crystal & space group & theory & mass density [g/cm^3] & cohesive energy Ec [eV/atom] & density of states at the Fermi level [per eV per atom] \\
\hline
U3AsN4 & P4/mmm & r2SCAN meta-GGA & 11.42 & 6.38 & 0.38 \\